{"formula": "HgAsP", "sg": "R3m, rhombohedral", "xc": "SCAN+rVV10", "remark": "doubtful: it includes the strain energy of another functional's geometry", "formation enthalpy [eV per atom]": 0.1}
{"formula": "Fe2TiSi", "sg": "Fm-3m, cubic", "xc": "SCAN", "remark": "doubtful: it includes the strain energy of another functional's geometry", "formation enthalpy [eV per atom]": -0.6}
{"formula": "α-silver gallium oxide", "xc": "SevenNet-l3i5 (machine-learned potential)", "formation enthalpy [eV per atom]": -1.2}
{"formula": "Nb2IrPtSi2", "sg": "Pmc21, orthorhombic", "case": "1/1 superlattice", "xc": "r2SCAN+rVV10+SOC", "formation enthalpy [eV per atom]": -0.9}